## hexagonal Fe6AsP2 [P-6]
r2SCAN results
remark: doubtful: it includes the strain energy of another functional's geometry
mixing energy relative to Fe2P and Fe2As in the P-62m structure: -2.730 meV/atom